Q: What does optB88-vdW//rev-vdW-DF2 give for the surface reaction Zn(C2H5)(ads) + RuF5(ads) → Zn(C2H5)F(ads) + RuF4(ads) on Ru(0001) (remark: this method puts whole depositions too far uphill)?
A: The energy change of the surface reaction, each species adsorbed on its own is -0.39 eV.

Task: estimate the rev-vdW-DF2 result for CH2CHCCH2* dissociation to CH2CHCCH* + H* at the (110) surface of molybdenum (remark: not checked against measurements).
Answer: energy change of the surface reaction, each species adsorbed on its own -0.73 eV